First-principles data

hexagonal C(0001) on a LaNi$_2$(111) substrate / r2SCAN+rVV10 / shortest distance across: 2.13 Å
Hf$_2$TiN$_3$ (space group P$\bar{3}$m1), partner: Mg(0001), face: (0 1 2) / a learned potential, on a structure that it relaxed and DFT didn't / work of adhesion to Mg(0001) by a learned potential, on a structure that it relaxed and DFT didn't: 1.35 J/m² / wetting ratio with Mg(0001) by a learned potential, on a structure that it relaxed and DFT didn't: 1.05 / energy of the interface with Mg(0001) by a learned potential, on a structure that it relaxed and DFT didn't: 1.16 J/m²